Calculated properties

A Ga atom (bonded to 4 O; 3.89 Å from the defect) at an O vacancy holding one H (charge -1; as H on metal; the missing O was bonded to 3 Ga; nearest metals Ga at 1.7 Å, Ga at 1.8 Å, Ga at 2.5 Å, Ga at 3.0 Å and Ga at 3.7 Å) in a-Ga<sub>2</sub>O<sub>3</sub> was studied in HSE06 on r²SCAN geometries (remark: such values missed their lab check; a learned potential made the glass; metals trap two of the electrons, and in HSE06 such forms are almost never as stable as charge +1), where its gallium-71 quadrupolar coupling C_Q equals -21.7 MHz.

Within HSE06 (partly with r²SCAN force constants) + T-matrix, a Pt<sub>Zn</sub> center in indium gallium zinc oxide (space group R3m) (modeled as ordered, net defect charge +2 e, N↑ − N↓ = 2) (remark: not checked against measurements; the defect's scattering is probably a little low; a weak resonance can come from the cell's size; leaves out scattering by the defect's spin or reorientation; the real, disordered material conducts heat much less well) is found to have a phonon-scattering resonance frequency f<sub>res</sub> of 1.4 THz.

Within r2SCAN meta-GGA, an O atom (bonded to 1 In, 1 Ga and 1 Zn; 3.67 Å from the defect) at an O vacancy (charge 0; the missing O was bonded to 4 Zn; nearest metals Zn at 1.7 Å, Zn at 1.8 Å, Zn at 2.0 Å, Zn at 2.1 Å and Zn at 2.8 Å) in non-crystalline In–Ga–Zn oxide with [In]:[Ga]:[Zn] = 1:1:4 (remark: such values missed their lab check; a learned potential made the glass; the sign means little, as η is near 1) is found to have a ¹⁷O C_Q of 4.20 MHz and an electric field gradient asymmetry parameter of 0.94.

COH* dissociation to CO* + H* on Si-terminated PtSi(011) (cell axes ordered b < a < c) was studied in r²SCAN+rVV10//rev-vdW-DF2 (remark: not checked against measurements; the surface itself rearranges), where its reaction energy relative to isolated adsorbed species, without coadsorbate interactions equals -1.20 eV.

A Zr<sub>Si</sub> center in disilicon dinitride oxide (space group Cmc2<sub>1</sub>) was studied in DD-RSH-CAM (remark: a charge may not be stable), where its zero-phonon line (ZPL) for hole capture at q = -1 equals 6.63 eV, its Franck–Condon relaxation energy on hole trapping by the -1 charge state equals 1.10 eV, its mean phonon energy E<sub>ph</sub> for capture of a hole by the -1 charge state equals 89 meV, its lower bound to the Huang-Rhys S factor for hole capture at a centre in charge state -1 equals 12.4, its classical activation barrier to radiationless hole capture at a centre of charge -1 equals 6.94 eV and its luminescence peak if a centre of charge -1 captures a hole radiatively equals 5.53 eV.

Ni(CH3CH(CH3)NCHCHNC(CH3)CH3)(iPr-dad) adsorbed on Ni/Si-terminated NiSi(111) precovered with 13.0 Si per nm² (1.54 nm² cell, iPr-dad: 1,4-diisopropyl-1,4-diazabutadiene) was studied in r²SCAN+rVV10//rev-vdW-DF2 (remark: the same calculation in rev-vdW-DF2 missed its lab check on clean surfaces; the surface itself rearranges; the search may have missed a lower arrangement of the layer), where its formation energy ΔE<sub>f</sub> with respect to solid nickel and gaseous CH<sub>4</sub>, NH<sub>3</sub> and H<sub>2</sub> equals 15.38 eV and its adsorption energy relative to that on the clean surface (positive = destabilized) equals 1.67 eV.

Within RPBE//rev-vdW-DF2, the reaction NbI<sub>2</sub>* + H* → NbI* + HI* on Si-terminated NbSi<sub>2</sub>(10-12) (remark: this method puts whole depositions too far uphill; the surface itself rearranges) is found to have a reaction energy relative to isolated adsorbed species, without coadsorbate interactions of 1.25 eV.

RhCl<sub>2</sub>* → RhCl* + Cl* on Rh(211) precovered with 5.6 CO/nm² (supercell area of 1.07 nm²) was studied in harmonic transition-state theory on r²SCAN+rVV10//rev-vdW-DF2 (remark: the same calculation in rev-vdW-DF2 missed its lab check on clean surfaces' barriers; the slab's lower magnetic state isn't used), where its lg(k<sub>fwd</sub>/s⁻¹) at 200 °C equals 8.8, its lg(k<sub>fwd</sub>/s⁻¹) at 300 °C equals 9.5, its lg(k<sub>fwd</sub>/s⁻¹) at 400 °C equals 9.9 and its base-10 logarithm of the per-site reverse rate constant in s⁻¹ at 300 °C and unit coverages equals 9.2.

Within ωB97M-V//r²SCAN+rVV10, the etch step (*O)2SiF2 + HF(g) + HF(g) → (*O)SiF3 + *OH + HF(g) (HF breaking the Si-O back bond, with a second HF as the proton's relay; once the site has reacted with 1 HF) on amorphous SiO<sub>2</sub> surface with an OH density of 4.1 nm⁻² (initial first coordination shell of one Si: F at 1.57, 1.58 Å and O at 1.59, 1.61 Å, in-plane cell area 1.45 nm²) (remark: r2SCAN+rVV10 missed its lab check on barriers; one patch of a glass that a learned potential made; one site of one small amorphous model; the surface is metastable, as it has a lower form) is found to have a forward activation barrier starting from the adsorbed reactant of 1.36 eV, an E<sub>TS</sub> relative to the separated reactants of 0.17 eV and an E<sub>TS</sub> − E<sub>products</sub>(ads) of 1.29 eV.

H<sub>2</sub>O adsorbed on the Mo(111) surface was studied in RPBE//rev-vdW-DF2 (remark: the same calculation in rev-vdW-DF2 missed its lab check on binding energies), where its harmonic Gibbs free energy of adsorption at 10 Pa and 200 °C equals 0.65 eV, its harmonic Gibbs free energy of adsorption at 10 Pa and 300 °C equals 0.86 eV and its harmonic Gibbs free energy of adsorption at 10 Pa and 400 °C equals 1.07 eV.

single Ga atom on unsupported 1H-phase TaS<sub>2</sub> monolayer with one Ta atom removed (at its landing site) was studied in rev-vdW-DF2, where its Bader effective charge of Ga, positive for electron loss equals 0.67 e, its Hirshfeld spin population of Ga, N↑ − N↓ equals 0.00 μB, its total magnetic moment equals 0 μB and its nearest-neighbour Ga–S distance equals 2.37 Å.

Within r2SCAN meta-GGA, PdBi (space group P6<sub>3</sub>/mmc) is found to have a lattice constant a of 4.2661 Å and a unit cell dimension c of 5.7438 Å. Experimentally, PdBi (P63/mmc) has a = 4.23, c = 5.69 Å (sobolevskite).

Within r²SCAN + a Boltzmann size-effect model, alpha-MoSi2 (space group I4/mmm) ((111) top surface, current along [1-10], single crystal with fully diffuse surfaces) (remark: not checked against measurements; its bulk resistivity comes from a calculation that missed its lab check) is found to have an electrical resistivity at T = 295 K for a square cross-section interconnect line with 5 nm width of 94.0 micro-ohm cm, an electrical resistivity at T = 295 K for a square cross-section interconnect line with 10 nm width of 58.8 micro-ohm cm and an electrical resistivity at T = 295 K for a square cross-section interconnect line with 20 nm width of 39.6 micro-ohm cm.

Within r²SCAN with spin–orbit coupling, Ba2MgIr4Ge4 (space group Cmcm) (r2SCAN structure, axes b < a < c) is found to have a specific Sharvin conductance, (111) plane of 0.147 ×10¹⁵ S/m².

Within r²SCAN-D4//PBE0-D3(BJ), the gas-phase reaction SeH(OtBu) → Se + tBuOH (remark: not checked against measurements) is found to have a ΔH_298K for the reaction of 101.3 kJ mol⁻¹.

BaCu6As2 (space group P4/mmm) (r2SCAN structure) was studied in r²SCAN with spin–orbit coupling + Boltzmann transport with a constant mean free path (remark: the same calculation in r2SCAN missed its lab check), where its apparent carrier density 1/(e·abs(⟨R<sub>H</sub>⟩)) at 295 K equals 2.15 ×10²² cm⁻³ and its Hall mobility at 295 K divided by the mean free path in nm equals 1.67 cm²/(V s).

A Pt<sub>Zr</sub> center in monoclinic zirconia (charge-state-specific ground-state geometry) was studied in DD-r²SCAN (remark: not checked against measurements), where its Ω<sub>rel</sub> at q = 0 equals -0.3 Å^3, its strain derivative of the formation energy in charge state 0 under tensile biaxial strain in the (001) plane equals 101 meV/% and its ∂E<sub>form</sub>/∂ε for [100] uniaxial loading with free lateral relaxation, tensile strain positive, charge 0 equals -12 meV/%.

Within r²SCAN with half a core hole, an O atom (of a hydroxyl; neighbours In at 2.12 Å (which has 5 O), In at 2.31 Å (6 O); H at 0.979 Å; 0.98 Å from the defect) at interstitial H (charge +1; as a hydroxyl; nearest metals In at 2.5 Å, Ga at 2.6 Å, In at 2.7 Å, In at 2.7 Å and In at 2.8 Å) in amorphous In-Ga-Zn oxide (In:Ga:Zn = 3:1:1) (1 eV broadening, energy scale calibrated to ZnO's measured peak) (remark: not checked against measurements; a learned potential made the glass) is found to have a X-ray absorption cross-section σ at O K-edge peak 1 of 2 of 0.73 Mb and a σ<sub>abs</sub> at O K-edge peak 2 of 2 of 1.36 Mb.

Within ωB97X-D3(BJ), gaseous HfCp2(OH) (name: bis(cyclopentadienyl)(hydroxo)hafnium) is found to have a Hirshfeld charge of the hafnium atom of 0.43 e, a least positive Hirshfeld charge on one cyclopentadienyl ligand of -0.09 e, a most positive Hirshfeld charge on one cyclopentadienyl ligand of -0.08 e, a Hirshfeld charge on the OH ligand of -0.26 e, a Hirshfeld spin density on Hf of 0.73 and a lowest Hirshfeld spin population on one cyclopentadienyl ligand of 0.12.

the gas-phase ion-pair formation e⁻ + AlMe(AsH3) → Al(AsH3)⁺ + CH3⁻ + e⁻ was studied in PBE0-D3(BJ)//ωB97X-D3(BJ) (remark: not checked against measurements), where its thermochemical threshold at 0 K equals 8.36 eV.

A v<sub>Si</sub> center in zinc-blende Si<sub>0.5</sub>Ge<sub>0.5</sub> (an ordered alloy, charge +1, spin 1/2, about C3v symmetry, nucleus: Si with 4 Ge at 2.40 to 2.41 Å, 6.11 Å from the atom with the most spin, mean of 3 alike) was studied in PBEsol on HSE06 geometries (remark: sensitive to the k-mesh), where its net unpaired spin inside the atomic Voronoi polyhedron equals 0.017 electrons.

Within optB88-vdW//r²SCAN+rVV10, an inhibitor layer of acetic acid (bound by AcOH → C2H3O2* + ½ H2) on W (110), bare (surface cell area 1.48 nm²) (remark: r2SCAN+rVV10 missed its lab check on layers' densities and losses) is found to have a ΔE per molecule added, θ = 0 → 0.7 nm⁻² of -2.20 eV, a ΔE per molecule added, θ = 0.7 → 1.3 nm⁻² of -2.25 eV, a ΔE per molecule added, θ = 1.3 → 2.7 nm⁻² of -2.28 eV, a ΔE per molecule added, θ = 2.7 → 3.4 nm⁻² of -2.36 eV, a ΔE per molecule added, θ = 3.4 → 4 nm⁻² of -2.44 eV and a ΔE per molecule added, θ = 4 → 4.7 nm⁻² of -2.35 eV.

Within r²SCAN on r²SCAN+rVV10 geometries, a surface Si atom (bonded to 3 Si, and to O of the adsorbate; 0.8 Å below the adsorbate-free surface's top heavy atom) beside reacted MoO2Cl2 (split into Cl2MoO (on H and Si) and O (on Si)) on Si(111), with one H on each top Si atom (coverage 0.87 per nm²) (remark: other products may be lower) is found to have an atoms-in-molecules (AIM) charge on Si in the ground state of 0.47 e and a Si Bader charge (core-hole state, incl. hole charge) of -0.49 e.

An O atom (bonded to 2 In and 2 Zn at 1.97 to 2.25 Å) in amorphous In-Zn-O with In:Zn = 1:3 (non-defective cell, melt-quench realization 2) was studied in r²SCAN with semicore states (remark: such values missed their lab check; a learned potential made the glass), where its ¹⁷O C_Q equals 1.99 MHz.

The etch step *RuO2F + *F → RuO2F2(g) (the Ru is an adatom, and takes F from the terrace) on Ru(0001) with 1.0 F per nm² on its terrace (1.01 nm² cell) was studied in rev-vdW-DF2//r²SCAN+rVV10 (remark: not checked against measurements), where its ΔE<sub>rxn</sub> including desorption of the products equals 4.88 eV.

Within DFT (PBEsol), the P21/c monoclinic phase of ZrO<sub>2</sub> with Y dopants on 3.12% of cation sites and Ta co-dopants on 3.12% (cell and ions relaxed to zero stress, single Zr<sub>30</sub>YTaO<sub>64</sub> SQS cell) (remark: not checked against measurements) is found to have an orientationally averaged ε<sub>∞</sub> of 5.30.

Ge on Al's site next to Si on Al's site in α-Al2O3 (space group R-3c) (charge -2) was studied in r2SCAN meta-GGA, where its O Bader charge (mean of 3 atoms, 1.8 Å from defect centre) equals -1.67 e, its O Bader charge (mean of 3 atoms, 2.5 Å from defect centre) equals -1.60 e, its q<sub>Bader</sub>(Al) for one atom 3.2 Å from the defect center equals 2.52 e, its O Bader charge (mean of 3 atoms, 3.4 Å from defect centre) equals -1.64 e, its O Bader charge (mean of 3 atoms, 4.1 Å from defect centre) equals -1.69 e and its q<sub>Bader</sub>(Al) for one atom 4.4 Å from the defect center equals 2.51 e.

O<sub>i</sub> diffusion in titanium aluminide (space group P4/mmm) (along the axis of minimum mobility, little anisotropy) was studied in PBEsol + harmonic transition-state theory on rescaled r²SCAN geometries and vibrations (remark: not checked against measurements; run without spin, though r2SCAN would give the crystal moments; a lower path may have been missed; reaching this path from the most stable site may cost more), where its log10 diffusivity (m²/s, T = 100 °C) equals -24.5, its log10 diffusivity (m²/s, T = 400 °C) equals -16.2, its log10 diffusivity (m²/s, T = 800 °C) equals -12.3, its apparent activation energy of the diffusion coefficient at 400 °C equals 1.39 eV and its log10 D<sub>0</sub> (D<sub>0</sub> in m²/s, T = 400 °C) equals -5.8.

c-C(CHCH)CHCHCHCH on CoAl(110) with mixed Al/Co termination was studied in rev-vdW-DF2, where its minimum adsorbate–surface C–Co distance equals 1.96 Å, its minimum adsorbate–surface C–Al distance equals 2.25 Å and its maximum C–C bond distance in the adsorbate equals 1.48 Å.

perovskite KTaO3 ((001) film at +2% biaxial strain, space group Amm2, pseudocubic axes a ≤ b) was studied in r²SCAN+rVV10 (remark: not checked against measurements; the cell is polar, so this may be a frozen ferroelectric's response; the soft mode is very sensitive to the pseudopotentials), where its point-charge polarization with formal ionic charges equals 19.8 μC/cm2.

Within RPBE + Boltzmann transport with electron-phonon scattering, LaNi<sub>2</sub>Si (space group R-3m) (remark: the same calculation in r2SCAN missed its lab check) is found to have a phonon-limited electrical resistivity along a at 295 K of 14.1 micro-ohm cm, a phonon-limited electrical resistivity along c at 295 K of 51.8 micro-ohm cm, a resistivity due to phonon scattering at T = 295 K (1/σ<sub>avg</sub>, with σ averaged over directions) of 18.6 micro-ohm cm and an EMFP at 295 K (ρλ product / phonon-limited resistivity) of 5.93 nm.

Within HSE06//r²SCAN+rVV10, originally adsorbate-free Ge(100) with buckled dimer rows in p(2×2) order, with 6.3 HCl nm⁻² added by adsorption (1.28 nm² supercell) (remark: a rebuilt layer, which a real surface needn't reach; r2SCAN+rVV10 missed its lab check on level shifts) is found to have a shift of the vacuum level from the unmodified surface, relative to the potential deep in the slab of 1.10 eV.